Calculated properties

AcOH [R-3m], neutral interstitial Ac, 24-atom cell, chemical potentials of the pure elements by GGA-PBEsol -> energy of formation 4.65 eV
SrLa3Rh8 [R3m], neutral Rh-site vacancy (site 4 of 4), 36-atom cell, chemical potentials of the pure elements by HSE06 hybrid DFT (remark: doubtful: it includes the strain energy of another functional's geometry) -> energy of formation 2.11 eV
ZrGe2Si3N8 [Cc], neutral Si-on-Ge antisite defect (site 2 of 2), 28-atom cell, chemical potentials of the pure elements by r2SCAN meta-GGA -> energy of formation -2.62 eV
La2Pt3Zn4In [P-4m2], neutral In-on-La antisite defect, 30-atom cell, chemical potentials of the pure elements by N12 (remark: doubtful: it includes the strain energy of another functional's geometry) -> energy of formation 2.38 eV
V6FeIr [Pm-3], neutral N interstitial, 32-atom cell, from the pure elements by HSE06 hybrid DFT (remark: doubtful: it includes the strain energy of another functional's geometry) -> energy of formation -0.22 eV
Y8GaTe4S3 [R-3m], neutral Y-site vacancy (3-fold site), 32-atom cell, chemical potentials of the pure elements by GGA-PBEsol -> energy of formation 1.85 eV
CrPd14Te [P4/mmm], neutral Pd-site vacancy (site 3 of 5), 32-atom cell, chemical potentials of the pure elements by HSE06 hybrid DFT (remark: doubtful: it includes the strain energy of another functional's geometry) -> energy of formation 1.50 eV
In2Ga2S5Se [C2], neutral S-site vacancy (site 2 of 3), 30-atom cell, chemical potentials of the pure elements by optB88-vdW (remark: doubtful: it includes the strain energy of another functional's geometry) -> energy of formation 2.80 eV
Sr2Cu4GeP3 [P-4m2], neutral Cu-site vacancy (site 2 of 3), 40-atom cell, chemical potentials of the pure elements by r2SCAN meta-GGA -> energy of formation 0.80 eV
TiNbMoCo [F-43m], neutral Nb-on-Co antisite defect, 32-atom cell, chemical potentials of the pure elements by r2SCAN meta-GGA (remark: doubtful) -> energy of formation 0.90 eV
SrSc2O4 [Fd-3m], neutral Sr vacancy, 56-atom cell, from the pure elements by r2SCAN meta-GGA (remark: doubtful: it includes the strain energy of another functional's geometry) -> energy of formation 9.46 eV
Mg2ScSn [P4/mmm], neutral Sc-site vacancy, 32-atom cell, chemical potentials of the pure elements by GGA-PBEsol -> energy of formation 1.70 eV
TaWCr4 [F-43m], neutral Ta-site vacancy, 24-atom cell, chemical potentials of the pure elements by PET-OMat-S (machine-learned potential) -> energy of formation 4.24 eV
Cd7ZnS8 [Imm2], neutral Cd-site vacancy (site 2 of 4), 32-atom cell, chemical potentials of the pure elements by r2SCAN meta-GGA -> energy of formation 2.98 eV
In12GaSn3 [P4/mmm], neutral interstitial Ga, 32-atom cell, chemical potentials of the pure elements by TM (remark: doubtful: it includes the strain energy of another functional's geometry) -> energy of formation 0.31 eV
TaNbV2O10 [P1], neutral vanadium-site vacancy (5-fold site), 28-atom cell, chemical potentials of the pure elements by GGA-PBEsol (remark: doubtful: it relaxed to a cell whose proportions differ from the given one's by over 8%) -> energy of formation 11.55 eV
Na4AgI5 [R-3m], neutral I-site vacancy (site 2 of 3), 30-atom cell, chemical potentials of the pure elements by r2SCAN meta-GGA -> energy of formation 3.99 eV
AgCu2BiF8 [I422], neutral Ag-on-Cu antisite defect, 24-atom cell, chemical potentials of the pure elements by DFT-LDA (remark: doubtful: it includes the strain energy of another functional's geometry) -> energy of formation 0.94 eV
HfTaNb6 [Amm2], neutral Ta-on-Nb antisite defect (site 2 of 4), 32-atom cell, chemical potentials of the pure elements by GGA-PBEsol -> energy of formation 0.01 eV
Si11C [P-4m2], neutral interstitial C, 48-atom host supercell, Si-rich regime by HSE06 hybrid DFT (remark: doubtful: it includes the strain energy of another functional's geometry) -> energy of formation 1.78 eV
MgV3O4F4 [Pm], neutral O-site vacancy (site 3 of 4), 24-atom cell, chemical potentials of the pure elements by MS-B86bl (remark: doubtful: it includes the strain energy of another functional's geometry) -> energy of formation 3.91 eV
Mn [Cmcm], neutral B interstitial, 24-atom cell, from the pure elements by GGA-PBEsol -> energy of formation 0.60 eV
K2Ca2SbBi [P4mm], neutral K vacancy (next to 1 Sb), 24-atom cell, from the pure elements by r2SCAN meta-GGA -> energy of formation 2.39 eV
AgGaTe2 [P-4m2], neutral Ag-site vacancy, 32-atom cell, chemical potentials of the pure elements by r2SCAN meta-GGA -> energy of formation 0.37 eV